Q: What does HSE06 give for the point defect Ga(Al) (10-fold site) in PdAl₂ in Pnma (substitution level 1/16)?
A: The ΔE_sub is 0.20 eV.

Task: estimate the r²SCAN result for AuCu2 in I41/amd.
Answer: density of electronic states g(E) within roughly 0.4 eV on either side of the Fermi level 0.271 states/eV per atom

Q: What does PBEsol give for Ta2RuPt in I4/mmm?
A: The calculated electronic band gap is 0.00 eV.

Task: estimate the PBEsol result for the Rh₃Co₇(010) surface in Amm2 (12.8-Å-thick slab).
Answer: density of electronic states g(E) within roughly 0.2 eV on either side of the Fermi level 1.102 states/eV per atom, spin polarisation in the vicinity of the Fermi level -37.32 % and maximum site-projected spin moment 2.029 μB

Task: estimate the LDA result for Hf substituting for Sc in Sc2TiB6 in P-31m (1 in 12).
Answer: density of electronic states g(E) within roughly 0.4 eV on either side of the Fermi level 0.263 states/eV per atom

Task: estimate the HSE06 result for the NbW₈(100) surface in I4/mmm (4.8-Å-thick slab).
Answer: electron work function 3.86 eV

Q: What does r²SCAN give for a neutral Cu vacancy (14-fold site) in Zr2PdNiCu2Ga2 in P-4m2 (32-atom cell)?
A: The average outward displacement of the defect's nearest neighbors is -0.027 angstrom and the maximum host-atom displacement Δr_max is 0.168 angstrom.

Q: What does r²SCAN give for the Ag₅Cu₄(101̄0) surface in P31m (12.4-Å-thick slab)?
A: The electron work function is 4.07 eV.

Q: What does PBEsol give for the (11-20) surface of BaAu3Si in R3m (13.5 Å film) (remark: doubtful: the cells may differ in a second way, such as a distortion that only some of them made, so their differences needn't come from the stated change)?
A: The surface energy is 0.85 J/m^2.

Q: What does r2SCAN+SOC give for the AuZn₅(101̄0) surface in P6̄2m (16.5-Å-thick slab)?
A: The electron work function is 3.83 eV.

Q: What does HSE06+D3(BJ) give for Br substituting for Se in HfZr2S4Se2 in P-3m1 (1 in 8)?
A: The calculated E_gap (HOMO-LUMO) is 0.000 eV.

Q: What does LDA give for Mn₄Rh₃AuSb₄ in P4̄3m?
A: The net magnetization is 1.18 μB per atom.

Q: What does HSE06 give for ScIn2AlN4 in R3m?
A: The calculated largest eigenvalue gap in the neighborhood of the Fermi level is 2.799 eV and the calculated E_gap (HOMO-LUMO) is 2.799 eV.

Q: What does DD-r2SCANH give for the neutral point defect V(P) (next to 2 B) in AlB₂P₂As in Cmc2₁ (periodic cell with 72 atoms)?
A: The net μ_spin per cell is 1 μB and the maximum site-projected spin moment is 0.264 μB.

Q: What does r²SCAN give for the (11-20) surface of BaMgAsH in P3m1 (9.0 Å film)?
A: The CBM depth below vacuum is 2.16 eV.

Q: What does LDA give for a neutral Si-on-Al antisite in Al2Si2O7 in P21/c (44-atom cell)?
A: The net μ_spin per cell is 1 μB and the maximum site-projected spin moment is 0.532 μB.

Task: estimate the PBEsol result for the TiNbMoCo(100) surface in Imm2 (11.1-Å-thick slab).
Answer: mean NN distance 2.517 angstrom, film thickness measured between the outermost atomic centers 9.706 angstrom and shortest interatomic distance 2.365 angstrom

Q: What does BEEF-vdW give for TaAuZn2 in Cmmm?
A: The density of electronic states g(E) within roughly 0.4 eV on either side of the Fermi level is 0.394 states/eV per atom.

Task: estimate the HSE06 result for BaSr₄SnS₆ in C2/m.
Answer: mass per unit volume 3.944 g cm⁻³, mean NN distance 2.986 angstrom, unit-cell edge length a 7.436 angstrom, cell parameter along the b axis 12.91 angstrom, unit cell dimension c 7.432 angstrom and β (conventional cell) 109.5 deg

Task: estimate the PBEsol result for LaYMg₂Cd₄ in P4/mmm.
Answer: density of electronic states g(E) within roughly 0.4 eV on either side of the Fermi level 0.380 states/eV per atom, polycrystalline shear modulus in the Voigt-Reuss-Hill approximation 27.46 GPa, aggregate Young's modulus Y (VRH) 71.11 GPa, second-order elastic constant C11 103.3 GPa, second-order elastic constant C12 23.63 GPa and second-order elastic constant C13 46.83 GPa

Q: What does PBEsol give for Cs₂Rb₂AgAu₃S₂Se₂ in P1 (remark: doubtful: it relaxed to a cell whose proportions differ from the given one's by over 8%)?
A: The mh* (harmonic average over directions) is 0.387 m₀ and the excess enthalpy over a mechanical mixture of Amm2 CsRbAg₂SSe and Amm2 CsRbAu₂SSe is -4.250 meV per atom.

Q: What does PBEsol give for the point defect Au(Ni) in hexagonal perovskite BaNiO₃ (substitution level 1/6)?
A: The ΔE_sub is 3.87 eV.

Q: What does LDA give for AuInSb in P3m1?
A: The density of electronic states g(E) within roughly 0.4 eV on either side of the Fermi level is 0.503 states/eV per atom.

Task: estimate the r²SCAN result for a neutral In vacancy in BiInNi2O6 in R3 (40-atom cell, from the pure elements) (remark: doubtful: the cells may be in different spin or electronic states, so their differences needn't come from the stated change).
Answer: formation energy E_f 3.63 eV